[r2SCAN meta-GGA] Ti10Ga6N (P-31m, no. 162): vibrational contribution to the free energy at 50 K = 40 meV per atom, vibrational contribution to the free energy at 100 K = 38 meV per atom, vibrational contribution to the free energy at 200 K = 24 meV per atom, vibrational contribution to the free energy at 298 K = 0.0 meV per atom, vibrational contribution to the free energy at 600 K = -114 meV per atom, vibrational contribution to the free energy at 1000 K = -325 meV per atom
[r2SCAN+U] Cs2CoF6 (Fm-3m): vibrational contribution to the free energy at 50 K = 47 meV per atom, vibrational contribution to the free energy at 100 K = 42 meV per atom, vibrational contribution to the free energy at 200 K = 23 meV per atom, vibrational contribution to the free energy at 298 K = -5 meV per atom, vibrational contribution to the free energy at 600 K = -129 meV per atom, vibrational contribution to the free energy at 1000 K = -352 meV per atom
[r2SCAN meta-GGA] BaPtSn3 (I4mm, no. 107): vibrational contribution to the free energy at 50 K = 18 meV per atom, vibrational contribution to the free energy at 100 K = 11 meV per atom, vibrational contribution to the free energy at 200 K = -18 meV per atom, vibrational contribution to the free energy at 298 K = -59 meV per atom, vibrational contribution to the free energy at 600 K = -229 meV per atom, vibrational contribution to the free energy at 1000 K = -515 meV per atom
[r2SCAN+rVV10] GaSiTe (R-3m, no. 166): vibrational contribution to the free energy at 50 K = 36 meV per atom, vibrational contribution to the free energy at 100 K = 32 meV per atom, vibrational contribution to the free energy at 200 K = 12 meV per atom, vibrational contribution to the free energy at 298 K = -17 meV per atom, vibrational contribution to the free energy at 600 K = -149 meV per atom, vibrational contribution to the free energy at 1000 K = -383 meV per atom
[r2SCAN meta-GGA] NbSbO4 (Pna21, no. 33): vibrational contribution to the free energy at 50 K = 64 meV per atom, vibrational contribution to the free energy at 100 K = 62 meV per atom, vibrational contribution to the free energy at 200 K = 51 meV per atom, vibrational contribution to the free energy at 298 K = 33 meV per atom, vibrational contribution to the free energy at 600 K = -59 meV per atom, vibrational contribution to the free energy at 1000 K = -236 meV per atom
[r2SCAN meta-GGA] distorted perovskite SrHfS3: vibrational contribution to the free energy at 50 K = 33 meV per atom, vibrational contribution to the free energy at 100 K = 29 meV per atom, vibrational contribution to the free energy at 200 K = 10 meV per atom, vibrational contribution to the free energy at 298 K = -20 meV per atom, vibrational contribution to the free energy at 600 K = -153 meV per atom, vibrational contribution to the free energy at 1000 K = -388 meV per atom
[r2SCAN meta-GGA] Rb2BeF4 (Pnma, no. 62): vibrational contribution to the free energy at 50 K = 51 meV per atom, vibrational contribution to the free energy at 100 K = 47 meV per atom, vibrational contribution to the free energy at 200 K = 29 meV per atom, vibrational contribution to the free energy at 298 K = 2 meV per atom, vibrational contribution to the free energy at 600 K = -120 meV per atom, vibrational contribution to the free energy at 1000 K = -337 meV per atom
[r2SCAN meta-GGA] BiSc3S6 (P21/m, no. 11): vibrational contribution to the free energy at 50 K = 38 meV per atom, vibrational contribution to the free energy at 100 K = 35 meV per atom, vibrational contribution to the free energy at 200 K = 19 meV per atom, vibrational contribution to the free energy at 298 K = -7 meV per atom, vibrational contribution to the free energy at 600 K = -127 meV per atom, vibrational contribution to the free energy at 1000 K = -346 meV per atom
[r2SCAN meta-GGA] FeTh2S5 (C2/c, no. 15): vibrational contribution to the free energy at 50 K = 34 meV per atom, vibrational contribution to the free energy at 100 K = 30 meV per atom, vibrational contribution to the free energy at 200 K = 12 meV per atom, vibrational contribution to the free energy at 298 K = -17 meV per atom, vibrational contribution to the free energy at 600 K = -147 meV per atom, vibrational contribution to the free energy at 1000 K = -379 meV per atom
[r2SCAN+rVV10] BaGdCl5 (C2/c, no. 15): vibrational contribution to the free energy at 50 K = 26 meV per atom, vibrational contribution to the free energy at 100 K = 22 meV per atom, vibrational contribution to the free energy at 200 K = -1 meV per atom, vibrational contribution to the free energy at 298 K = -34 meV per atom, vibrational contribution to the free energy at 600 K = -180 meV per atom, vibrational contribution to the free energy at 1000 K = -433 meV per atom
[r2SCAN meta-GGA] GeIrS (P21/c, no. 14): vibrational contribution to the free energy at 50 K = 42 meV per atom, vibrational contribution to the free energy at 100 K = 40 meV per atom, vibrational contribution to the free energy at 200 K = 27 meV per atom, vibrational contribution to the free energy at 298 K = 5 meV per atom, vibrational contribution to the free energy at 600 K = -106 meV per atom, vibrational contribution to the free energy at 1000 K = -311 meV per atom
[r2SCAN meta-GGA] InGaS3 (P61, no. 169): vibrational contribution to the free energy at 50 K = 39 meV per atom, vibrational contribution to the free energy at 100 K = 35 meV per atom, vibrational contribution to the free energy at 200 K = 18 meV per atom, vibrational contribution to the free energy at 298 K = -9 meV per atom, vibrational contribution to the free energy at 600 K = -132 meV per atom, vibrational contribution to the free energy at 1000 K = -355 meV per atom